Task: estimate the optB88-vdW result for MoSnTe4 (P-6m2).
Answer: formation enthalpy 0.0 eV/atom

Task: estimate the DFT-LDA result for BiSb (R3m) (+4.5% uniaxial strain along [0001]).
Answer: strain energy per atom 6.587 meV per atom and axial stress under uniaxial loading (tensile positive) 1.549 GPa

Task: estimate the DFT-LDA result for trigonal CuTlAsCl (P3m1) (at a pressure of 2 GPa).
Answer: atomic volume 24 A^3/atom

Q: What does DFT-LDA give for WMoSTe3 (Imm2) (-3% biaxial strain in the (010) plane)?
A: The strain energy per atom is 25.95 meV per atom and the direction-averaged in-plane stress σ_ip (positive for tension) is -6.401 GPa.

Task: estimate the DFT (PBEsol) result for tetragonal MgCdSn2P4 (I-4) ((001) in-plane biaxial strain of +3%).
Answer: hole eff. mass (directional harmonic avg.) 0.165 m0, strain energy per atom 9.736 meV per atom and direction-averaged in-plane stress σ_ip (positive for tension) 2.054 GPa

Task: estimate the DFT-LDA result for hexagonal ordered NaMg0.5Cd0.5 (P6_3/mmc) (under uniaxial strain of +4.5% in the [1-100] direction).
Answer: unit-cell edge length a 5.134 Å, c-axis lattice parameter 9.469 Å, crystal density 2.915 g/cc, mean NN distance 3.005 Å, minimum first-shell coordination distance d_min of Cd 2.887 Å and maximum distance from Cd to its first-shell neighbors 3.499 Å

Task: estimate the PET-OMat-S (machine-learned potential) result for rhombohedral ordered In0.5Al0.5Sb (R3m) (in the InGaSb2 lattice).
Answer: Hill-averaged shear modulus G_H 21.57 GPa, Young's modulus (Voigt–Reuss–Hill average) 55.41 GPa, elastic stiffness c11 76.23 GPa, elastic stiffness c12 29.17 GPa, elastic stiffness c13 23.52 GPa and elastic stiffness c33 80.98 GPa

Q: What does PET-OMat-S+D3(BJ) (machine-learned potential) give for hexagonal TlGaSeTe (P-6m2)?
A: The lowest Γ-point phonon frequency excluding acoustic modes (imaginary reported as negative) is 16.70 cm-1.